DFT results

## AuBr5K2 (space group C2/m)
DFT-PBEsol results
remark: doubtful
hole effective mass (harmonic mean over directions): 0.286 m_e

## Ti6InGaSe (space group F-43m)
DFT-PBEsol results
formation energy: -0.3 eV atom⁻¹